Computed values

compound & symmetry & method & calculated band gap E$_g$ [eV] \\
\hline
potassium chromium disulfide & Fd-3m & r2SCAN meta-GGA & 1.45 \\
K$_2$Sr$_2$NF$_3$ & R-3m & HSE06 hybrid DFT & 2.31 \\